Computed values

We ran HSE06 on r2SCAN geometries on an O atom (bonded to 1 In and 2 Ga; 3.55 Å from the defect) at interstitial H (charge -1; as H on metal; nearest metals Zn at 1.6 Å, Zn at 1.7 Å, Ga at 2.5 Å, Ga at 2.8 Å and In at 3.5 Å) in am-InGaZnO4 (remark: such values missed their lab check; a learned potential made the glass; usually not the lowest form at this charge; includes a lasting rearrangement of the glass) and found that its oxygen-17 quadrupolar coupling C_Q is 5.62 MHz.